Simulation summary

At the SevenNet-l3i5 (machine-learned potential) level, NiPdSn8 in C222 shows a Hill-averaged shear modulus G_H of 9.32 GPa, a Young's modulus E in the Hill approximation of 26.42 GPa, a Poisson's ratio (Voigt–Reuss–Hill average) of 0.417, an aggregate compressional wave velocity V_P of 2.914 km/s, a v_t (polycrystal) of 1.099 km/s and a Debye temperature derived from elastic moduli of 128.7 K.